First-principles data

Within r2SCAN, Ga$_{5}$Pt$_{3}$Ba$_{2}$ (Ibam) is found to have a N_5d(E$_{F}$) of Ba in states/(eV·Ba atom) of 0.42, a N_5d(E$_{F}$) of Pt in states/(eV·Pt atom) of 0.23, a N_4s(E$_{F}$) of Ga in states/(eV·Ga atom) of 0.049 and a N_4p(E$_{F}$) of Ga in states/(eV·Ga atom) of 0.38.
Pt$_{8}$CaP$_{2}$ (C2/m) was studied in r2SCAN, where its N_3d(E$_{F}$) of Ca in states/(eV·Ca atom) equals 0.12, its N_5d(E$_{F}$) of Pt in states/(eV·Pt atom) equals 0.43 and its N_3p(E$_{F}$) of P in states/(eV·P atom) equals 0.23.
LaPt2B (P6222) was studied in r2SCAN, where its N_5d(E$_{F}$) of La in states/(eV·La atom) equals 0.40, its N_4f(E$_{F}$) of La in states/(eV·La atom) equals 0.036, its N_5d(E$_{F}$) of Pt in states/(eV·Pt atom) equals 0.12 and its N_2p(E$_{F}$) of B in states/(eV·B atom) equals 0.20.
CuNi$_{4}$Co$_{2}$ (R-3m) was studied in r2SCAN, where its N_3d(E$_{F}$) of Co in states/(eV·Co atom) equals 1.01, its N_3d(E$_{F}$) of Ni in states/(eV·Ni atom) equals 0.85 and its N_3d(E$_{F}$) of Cu in states/(eV·Cu atom) equals 0.14.
NpPb$_{2}$Rb$_{3}$Te$_{6}$ (C2/m) was studied in r2SCAN+rVV10, where its N_6s(E$_{F}$) of Pb in states/(eV·Pb atom) equals 0.28, its N_6p(E$_{F}$) of Pb in states/(eV·Pb atom) equals 0.023, its N_6d(E$_{F}$) of Np in states/(eV·Np atom) equals 0.11, its N_5f(E$_{F}$) of Np in states/(eV·Np atom) equals 0.45, its N_5s(E$_{F}$) of Te in states/(eV·Te atom) equals 0.001 and its N_5p(E$_{F}$) of Te in states/(eV·Te atom) equals 0.59.
Within r2SCAN, Sr2AlIrO6 (Fm-3m) is found to have a N_4d(E$_{F}$) of Sr in states/(eV·Sr atom) of 0.044, a N_3p(E$_{F}$) of Al in states/(eV·Al atom) of 0.014, a N_5d(E$_{F}$) of Ir in states/(eV·Ir atom) of 1.41 and a N_2p(E$_{F}$) of O in states/(eV·O atom) of 0.20.
Within r2SCAN, TiZrCS (P-6m2) is found to have a N_4d(E$_{F}$) of Zr in states/(eV·Zr atom) of 0.28, a N_3d(E$_{F}$) of Ti in states/(eV·Ti atom) of 0.50, a N_2p(E$_{F}$) of C in states/(eV·C atom) of 0.027 and a N_3p(E$_{F}$) of S in states/(eV·S atom) of 0.030.
NiNb$_{2}$SeS$_{4}$ (Cmcm) was studied in r2SCAN+rVV10, where its N_3d(E$_{F}$) of Ni in states/(eV·Ni atom) equals 0.29, its N_4d(E$_{F}$) of Nb in states/(eV·Nb atom) equals 0.41, its N_4p(E$_{F}$) of Se in states/(eV·Se atom) equals 0.12 and its N_3p(E$_{F}$) of S in states/(eV·S atom) equals 0.085.
Within r2SCAN, In$_{4}$ZnAu$_{3}$Ba$_{2}$ (P-4m2) is found to have a N_5d(E$_{F}$) of Ba in states/(eV·Ba atom) of 0.71, a N_5d(E$_{F}$) of Au in states/(eV·Au atom) of 0.092, a N_3d(E$_{F}$) of Zn in states/(eV·Zn atom) of 0.011, a N_5s(E$_{F}$) of In in states/(eV·In atom) of 0.053 and a N_5p(E$_{F}$) of In in states/(eV·In atom) of 0.71.
Within r2SCAN, YYb$_{2}$SbO$_{6}$ (P2$_{1}$/c) is found to have a N_5d(E$_{F}$) of Yb in states/(eV·Yb atom) of 0.004, a N_4f(E$_{F}$) of Yb in states/(eV·Yb atom) of 1.13, a N_4d(E$_{F}$) of Y in states/(eV·Y atom) of 0.008, a N_5s(E$_{F}$) of Sb in states/(eV·Sb atom) of 0.010, a N_5p(E$_{F}$) of Sb in states/(eV·Sb atom) of 0.001 and a N_2p(E$_{F}$) of O in states/(eV·O atom) of 0.004.
Ga$_{4}$Ni$_{3}$CoY$_{2}$ (P-4m2) was studied in r2SCAN, where its N_4d(E$_{F}$) of Y in states/(eV·Y atom) equals 0.74, its N_3d(E$_{F}$) of Co in states/(eV·Co atom) equals 0.72, its N_3d(E$_{F}$) of Ni in states/(eV·Ni atom) equals 0.54, its N_4s(E$_{F}$) of Ga in states/(eV·Ga atom) equals 0.044 and its N_4p(E$_{F}$) of Ga in states/(eV·Ga atom) equals 0.43.
Within r2SCAN, AlNb$_{2}$Sb$_{3}$ (P-4m2) is found to have a N_4d(E$_{F}$) of Nb in states/(eV·Nb atom) of 0.43, a N_3p(E$_{F}$) of Al in states/(eV·Al atom) of 0.038, a N_5s(E$_{F}$) of Sb in states/(eV·Sb atom) of 0.006 and a N_5p(E$_{F}$) of Sb in states/(eV·Sb atom) of 0.067.